Simulation summary

ZrNi6Al in P4/mmm (at 8 GPa) was studied in r²SCAN, where its lowest optical phonon frequency at Γ (imaginary shown as negative) equals 151.8 1/cm.